DFT results

Formula  Space group  Case  Functional  Nuclear quadrupole coupling constant (NQCC) of gallium-69 [MHz]  Spin-up minus spin-down electron count in the atom's Voronoi cell [electrons]
wurtzite gallium mononitride  P6_3mc  Fe-O pair (Fe(Ga)–O(N)), charge 0, spin 2, about Cs symmetry, nucleus: Ga with 4 N at 1.91 to 1.97 Å, 3.18 Å from the atom with the most spin, mean of 2 alike  r2SCAN on HSE06 geometries  -10.5  0.005